Calculated properties

Compound  Symmetry  System  Functional  Remark  Formation energy [eV per atom]
SrTiSb2  R-3m  -  BLYP  doubtful: it includes the strain energy of another functional's geometry  -0.7
ordered Sn0.375Ge0.625Se  #8  Cm order with 75% unlike pairs  r²SCAN+rVV10  -  -0.3
Ru3Rh4Co  #38  -  SevenNet-l3i5 (machine-learned potential)  -  0.1
AgNi3Al4  #123  -  AM05  -  -0.5